{"compound": "Mg3Zn3S5Se", "space_group": "Cm, no. 8", "method": "DFT (LDA)", "calculated band-gap energy [eV]": 2.3}
{"compound": "vanadium nitride (V3N2)", "space_group": "R-3c, no. 167", "method": "DFT-PBEsol", "C33 [GPa]": 467.2, "C44 [GPa]": 144.8, "Poisson's ratio ν_H in the Hill approximation": 0.296, "longitudinal sound velocity v_l (polycrystalline) [km s⁻¹]": 8.879, "isotropic aggregate V_S [km s⁻¹]": 4.781, "Debye temperature derived from elastic moduli [K]": 748.9}
{"compound": "YSc2Al", "space_group": "P4/mmm", "system": "Hf substituting for Y, 1 in 8", "method": "DFT-r2SCAN", "ΔE_sub [eV]": 0.1}
{"compound": "InAlS2", "space_group": "I4/mcm", "system": "(100) surface, 7.8 Å film", "method": "DFT-HSE06", "calculated band-gap energy [eV]": 0.5}